1. SrPbBrCl3 (space group Pmm2, #25): PBEsol electron band mass 0.41 mₑ
2. Ca2Pb3O8 (space group C2/m, #12): r2SCAN electron band mass 0.36 mₑ
3. ordered Mg0.5Cd0.25Zn0.25O (space group R3m, #160): TASK electron band mass 0.37 mₑ
4. Cs6OPo2 (space group P-3m1, #164): MS-B86bl electron band mass 0.28 mₑ